Task: estimate the DFT-PBEsol result for BaO<sub>6</sub>Ta<sub>2</sub> [Pbam].
Answer: G<sub>H</sub> 66.53 GPa, VRH-averaged elastic modulus E 171.0 GPa, Poisson's ratio (Hill) 0.285, longitudinal sound speed in the polycrystalline material 5.251 km/s and polycrystalline transverse sound velocity 2.880 km/s

Q: What does SCAN0 give for InNaO<sub>4</sub>Si [I-4]?
A: The calculated min. direct gap is 5.894 eV.

Task: estimate the DFT (r2SCAN) result for Si4C3Ge [Pmm2] (+2% biaxial strain in the (001) plane, other dimensions held) (remark: doubtful).
Answer: strain energy 11.43 meV atom⁻¹

Q: What does LAK give for HfRu<sub>2</sub>Si [Fm-3m]?
A: The mean atomic volume is 15 Å³ per atom.

Q: What does DFT (r2SCAN) give for ScGe2SbSe5 [Cm]?
A: The average electron effective mass is 0.18 m0.

Task: estimate the MS-PBEl result for AuMgPdZr [F-43m].
Answer: DOS near E<sub>F</sub> (about ±0.2 eV) 0.633 states/eV per atom and average Fermi velocity 5.397 10⁵ m/s

Q: What does HSE12 give for BaCrO<sub>6</sub>SrTa [F-43m] (at 4 GPa) (remark: not the ground state)?
A: The largest single-site spin moment (m<sub>max</sub>) is 2.576 μ_B.

Q: What does RPA@r2SCAN give for C<sub>2</sub>VW [Pmm2]?
A: The formation energy from the elements is -0.1 eV atom⁻¹.

Task: estimate the PBEsol+SOC result for Co<sub>4</sub>Ge<sub>2</sub>Mn<sub>3</sub> [P-3m1].
Answer: magnetic moment per atom 1.4 μ_B/atom

Task: estimate the DFT-PBEsol result for ordered Ga<sub>0.625</sub>Al<sub>0.375</sub>N [R3m].
Answer: mean atomic volume 11 Å³ per atom

Task: estimate the N12 result for CaGeRh<sub>3</sub>Si [P-6m2].
Answer: DOS near E<sub>F</sub> (about ±0.2 eV) 0.369 states/eV per atom

Task: estimate the DFT (r2SCAN) result for AsC<sub>2</sub>Ti<sub>3</sub> [P6<sub>3</sub>/mmc].
Answer: unit-cell parameter a 3.158 Å, unit-cell parameter c 16.93 Å, mass density 5.509 g/cm³ and mean distance to the closest neighbouring atom 2.219 Å

Q: What does DFT (r2SCAN) give for CoTi<sub>3</sub> [Immm] (+4.5% shear strain between [100] and [001])?
A: The lowest optical phonon frequency at Γ (imaginary shown as negative) is 141.6 cm⁻¹.

Task: estimate the DFT-PBEsol result for BiIn<sub>2</sub>LaTe<sub>4</sub> [P2/m] (+2.4% biaxial strain in the (001) plane).
Answer: lowest optical phonon frequency at Γ (imaginary shown as negative) 22.34 cm⁻¹

Q: What does BEEF-vdW give for Ge<sub>2</sub>N<sub>2</sub>O [Cmc2<sub>1</sub>] (-2% uniaxial strain along [010])?
A: The calculated min. direct gap is 2.800 eV.

Task: estimate the hybrid DFT (HSE06) result for BeHg3S4 [P-43m].
Answer: calculated min. direct gap 1.499 eV

Q: What does DFT (r2SCAN) give for Bi2Ti4O11 [C2/m] (-2% biaxial strain in the (001) plane)?
A: The calculated band gap is 2.6 eV.
When unstrained Bi2Ti4O11 (monoclinic, C2/c) is measured, the optical gap is 3.24 eV (powder, UV-Vis diffuse reflectance).

Q: What does LAK give for ordered ZnS<sub>0.5</sub>Se<sub>0.5</sub> [P-4m2] (+1.6% biaxial strain in the (001) plane)?
A: The strain energy is 1.931 meV atom⁻¹ and the mean in-plane normal stress in the tension-positive convention is 0.922 GPa.

Q: What does hybrid DFT (HSE06) give for Al<sub>2</sub>Fe<sub>3</sub>Ga [P4/mmm] (remark: doubtful: it relaxed to a cell whose proportions differ from the given one's by over 8%)?
A: The calculated band gap is 0.0 eV.

Task: estimate the DFT (r2SCAN) result for Cs2PbCl2At2 [I4/mmm] (at 3 GPa).
Answer: unit-cell parameter a 5.504 Å, unit-cell parameter c 18.32 Å, mass density 5.767 g/cm³, mean distance to the closest neighbouring atom 3.119 Å, min. Cs–1NN distance 3.570 Å and maximum first-shell bond length around cesium 4.005 Å

Task: estimate the DFT-PBEsol result for HfMoN<sub>2</sub> [Pmma].
Answer: Debye temperature from elastic constants 591.2 K

Q: What does DFT (LDA) give for Bi<sub>2</sub>CaMg<sub>2</sub> [P-3m1]?
A: The calculated band gap is 0.4 eV.

Q: What does DFT (r2SCAN) give for normal spinel Al<sub>2</sub>MgO<sub>4</sub> (+1.2% uniaxial strain along [111])?
A: The strain energy is 1.549 meV atom⁻¹ and the uniaxial normal stress (compression negative) is 4.388 GPa.

Q: What does DFT (r2SCAN) give for Al<sub>3</sub>BaZn<sub>2</sub> [P6/mmm]?
A: The c-axis resistivity scaling figure of merit (ρ<sub>0λ</sub>) is 12.72 10⁻¹⁶ Ω m².